Computed values

According to G0W0+BSE, HfO2 [Pca21] (-4.5% uniaxial strain along [001]) has a refractive index at 589 nm with excitons of 2.250. In the lab, unstrained HfO2 (phase not stated) shows a refractive index of 1.95 (infrared).

At the PBEsol level, ordered Al0.8Ga0.2N [Immm, #71] shows a computed smallest direct gap of 3.349 eV.

According to r²SCAN-L, Cu7Si [Fm-3m] has a volume of 11.8 Å³ per atom.

At the r²SCAN+rVV10 level, W2SnS5Te [Cm, #8] shows a volume of 21.7 Å³ per atom.

According to LDA, Ca2SnGeSe4 [P2/m, #10] (-2.25% equibiaxial strain in (001), other strain components zero) has an energy relative to the unstrained cell of 10.48 meV/atom and a mean in-plane stress, positive in tension of -3.213 GPa.

At the HSE06 level, Ru3Ge2 [P-3m1] shows a density of states within about 0.2 eV of the Fermi level of 0.911 states/eV per atom.

At the PBEsol level, Ag2CuAl [Pmmm, #47] (remark: without LO-TO splitting) shows a highest zone-center phonon frequency of 245 cm⁻¹.

According to r2SCAN, AlWCN [P3m1, #156] has a formation energy of -0.34 eV per atom.

At the PBEsol level, SrLa2TiO6 [R-3] shows a volume of 14.4 Å³ per atom.

At the LDA level, Pt3TeSSe4 [P3m1, #156] (remark: doubtful: it includes the strain energy of another functional's geometry) shows a formation energy of -0.38 eV per atom.

At the PBEsol level, NiRhCo8 [P4/m, #83] shows a bulk modulus of 234 GPa.

According to GFN1-xTB (tight binding), 3R-MoS2 [R3m, #160] (under uniaxial strain of +3% in the [11-20] direction) (remark: doubtful: it relaxed to a cell whose proportions differ from the given one's by over 8%) has a lowest optical phonon at the zone centre (negative if imaginary) of 230.0 cm⁻¹.

At the HSE06 level, MnSiO3 [R-3, #148] (biaxially strained by +0.8% in the (0001) plane) shows a computed smallest direct gap of 5.385 eV, a largest spin moment on one atom of 4.332 μB, an energy relative to the unstrained cell of 1.866 meV/atom and a mean in-plane stress, positive in tension of 3.929 GPa.

According to rVV10, ZrNb2ReS8 [P3m1, #156] (+1.6% equibiaxial strain in (0001), other strain components zero) has a lowest optical phonon at the zone centre (negative if imaginary) of 13.68 cm⁻¹.

According to r2SCAN, VRu2Si [P4/mmm, #123] has an elastic Debye temperature of 536.7 K.

According to r²SCAN+D3(BJ), LaLu2F3At6 [Cm, #8] has a lowest optical phonon at the zone centre (negative if imaginary) of 49.53 cm⁻¹.

At the PBEsol+SOC level, B3 AlSb (biaxially strained by -1% in the (111) plane) shows an energy relative to the unstrained cell of 2.199 meV/atom and a mean in-plane stress, positive in tension of -1.184 GPa.

According to HSEsol, Hf2V3Co [R-3m, #166] (under uniaxial strain of -2% in the [11-20] direction) has a computed band gap of 0.00 eV.

At the PBE0+SOC level, RbIn4I5 [I4/m] shows a computed smallest direct gap of 2.993 eV, a shear modulus (Hill average) of 5.20 GPa, a Young's modulus (Hill average) of 13.76 GPa, an elastic constant C11 of 26.96 GPa, an elastic constant C12 of 7.91 GPa and an elastic constant C13 of 4.08 GPa.

At the MS0 level, FrYSe2 [R-3m] shows a volume of 33.6 Å³ per atom.

According to PBEsol, Ge6Se5Te [C2/m, #12] has a lowest optical phonon at the zone centre (negative if imaginary) of -82.72 cm⁻¹.

At the Stillinger-Weber (force field) level, CdHg2ZnS3Se [Pm] shows a volume of 24.4 Å³ per atom.

At the r2SCAN level, Li2PbI4 [C2/m, #12] shows a hole mass (harmonic mean over directions) of 0.795 m_e.

According to HSE06, BaAu2BAs [I4mm] (remark: without LO-TO splitting) has a highest zone-center phonon frequency of 695 cm⁻¹.